First-principles data

Q: What does HSE06 give for hexagonal CuNiLaNaAs2 [P-6m2] (+1.6% biaxial strain in the (0001) plane, other dimensions held)?
A: The calculated band gap is 0.00 eV.

Q: What does HSE06+D3(BJ) give for trigonal AlGa7Te8 [P3m1]?
A: The calculated band gap is 0.67 eV.

Q: What does v2-sregTM give for Y2Au2In [P4/mbm]?
A: The calculated band gap is 0.00 eV.

Task: estimate the HSE06 result for orthorhombic Ru4OsCrNb6 [Immm].
Answer: calculated band gap 0.00 eV